Calculated properties

Compound; Case; Method; Remark; Result
dried non-crystalline SiO2 featuring exposed, strained Si sites and free OH groups at an areal density of 1.4 nm⁻²; reaction SnCl4 → SnCl3* + Cl* (opening one of the surface's Si-O bonds), in-plane cell area 1.45 nm²; rev-vdW-DF2//r²SCAN+rVV10; "not checked against measurements; one patch of a glass that a learned potential made; the slab has a lower form"; E(adsorbed products) − E(separated reactants) -2.14 eV
the reaction Ti(NH2)(Cp)* → Ti(Cp)* + NH2* on N/Ti-terminated TiN(100); -; optB88-vdW//rev-vdW-DF2; this method puts whole depositions too far uphill; reaction energy with each species adsorbed separately 1.67 eV
SiCl* + H* -> HCl* + Si* step on the Mo(321) slab; -; r²SCAN+rVV10//rev-vdW-DF2; not checked against measurements; reaction energy with each species adsorbed separately 1.48 eV
the reaction SiClI2* → SiClI* + I* on Si-terminated PtSi(011) (axes b < a < c); -; r²SCAN+rVV10//rev-vdW-DF2; "not checked against measurements; a bond is so stretched that an adsorbate may be little more than its pieces"; reaction energy with each species adsorbed separately -0.19 eV